Computed values

According to HISS, an O vacancy near the interface of amorphous HfO2 on amorphous SiO2 (3.1 Å into the amorphous SiO2 from interface 1, at a site bonded to 2 Si) (remark: one site in one model; the same calculation in HSE06 missed its lab check) has a transition level above valence band of amorphous HfO2 (+2/0) of 3.38 eV, a transition level above valence band of amorphous HfO2 (0/-1) of 5.69 eV and a transition level above valence band of amorphous HfO2 (-1/-2) of 6.34 eV. At the TASK level, O-vacancy defect near the interface of an amorphous HfO2 film on amorphous Al2O3 (d = 4.2 Å from interface 2 into a-Al2O3, local coordination 3 × Al) (remark: one site in one model; a metastable level in HSE06; a nearby site is lower; a lower state of another sort isn't counted; a lower structure may be missing; the same calculation in HSE06 missed its lab check) shows a transition level above valence band of amorphous HfO2 (+2/+1) of 3.45 eV.